First-principles data

[r2SCAN+U] SrCu3Hf4O12 (space group Im-3): formation energy = -2.89 eV per atom
[hybrid DFT (HSE06)] MnZrSnO6 (space group P42nm): calculated least direct gap = 2.72 eV, calculated band gap with spin-orbit coupling = 2.72 eV
[r2SCAN shifted to the HSE06 gap] KNa4CuO2Te (space group P4/mmm): refractive index at 589 nm (across c) = 1.98, refractive index at 589 nm (along c) = 2.06
[DFT (r2SCAN)] Mg2Au3Bi (space group P4/mmm): calculated band gap with spin-orbit coupling = 0.00 eV
[r2SCAN+rVV10] Au2ZrTe3 (space group C2/m): mean Bader basin volume (Au) = 24.4 Å³, mean Bader basin volume (Zr) = 14.7 Å³, mean Bader basin volume (Te) = 33.0 Å³
[r2SCAN+rVV10] RbBaPTe4 (space group P2_1/m): formation energy = -0.87 eV per atom
[hybrid DFT (HSE06)] Cu6OF11 (space group P1): calculated band gap = 2.05 eV
[hybrid DFT (HSE06)] Rb6AuH3Cl2 (space group C2/m): calculated least direct gap = 3.52 eV, calculated band gap with spin-orbit coupling = 3.45 eV, calculated least direct gap with spin-orbit coupling = 3.45 eV
[hybrid DFT (HSE06)] Na2BaBiH (space group P4/mmm): calculated band gap = 0.22 eV
[DFT (r2SCAN)] Ba2MgSbO6 (space group R-3m): mean Bader basin volume (Ba) = 22.9 Å³, mean Bader basin volume (Mg) = 4.5 Å³, mean Bader basin volume (Sb) = 8.7 Å³, mean Bader basin volume (O) = 14.2 Å³
[DFT (r2SCAN)] Ru2Si (space group C2/m): shear modulus = 147 GPa, Young's modulus = 376 GPa, Poisson ratio = 0.28, density = 9.85 g/cm³, hydrostatic bulk modulus = 283 GPa, universal anisotropy index = 0.10 [expt.: Ru2Si (orthorhombic, Pnma): density 9.75 g/cm³]
[DFT (r2SCAN)] V3Cr2Ni (space group P4/mmm): states at the Fermi level = 0.70 per eV per atom
[r2SCAN+U] Li2Mn3CrO8 (space group C2/m): mean Bader charge (Li) = 0.90 e, mean Bader charge (Mn) = 1.94 e, mean Bader charge (Cr) = 1.85 e, mean Bader charge (O) = -1.18 e
[hybrid DFT (HSE06)] PaNbMoO6 (space group P-31c): sizes of the largest moments within atomic spheres (Mo) = 1.79 μB, sizes of the largest moments within atomic spheres (Nb) = 0.38 μB, sizes of the largest moments within atomic spheres (Pa) = 0.12 μB
[DFT (r2SCAN)] half-Heusler ZrNiSb: colour CIELAB (L*) = 70, colour CIELAB (a*) = -4, colour CIELAB (b*) = -6, colour CIELAB (C*) = 7
[DFT (r2SCAN)] Mn2Pd2PtAu2 (space group C2/m): volume = 15.7 Å³ per atom